DFT results

* ZrS$_2$I$_2$ [C2/m, No. 12], neutral I-on-S antisite (I$_{S}$) (site 1 of 2), 30-atom host supercell: HLE16 total magnetization of the cell 1 μB, maximum local spin moment 0.467 μB
* (0001)-oriented MnCo$_3$ surface [R$\bar{3}$m, No. 166], 9.9 Å slab: r2SCAN (remark: doubtful) E$_{vac}$ − E$_F$ 5.08 eV